DFT results

1. Pt4Pd4ZnAg in C2/m: r²SCAN+SOC (remark: doubtful: it includes the strain energy of another functional's geometry) mixing energy relative to Pt2Pd2Zn and Pt2Pd2Ag in the Immm structure 1.536 meV per atom